compound, symmetry, theory, remark, formation energy referenced to the P-4 phases of Ag3Hg2In3Te8 and Ag3Hg2In3Se8 [meV per atom]
In3Hg2Ag3Te2Se6, P1, rMS-RPBEl, doubtful: it includes the strain energy of another functional's geometry, 7.611